When trigonal CsKLiInCl$_{6}$ (P3m1) is calculated with r²SCAN+D3(BJ)-ATM (remark: doubtful: the cell and its end members may not have kept one structure), the mixing energy relative to Cs$_{2}$LiInCl$_{6}$ and K$_{2}$LiInCl$_{6}$ in the P-3m1 structure is 3.104 meV atom⁻¹.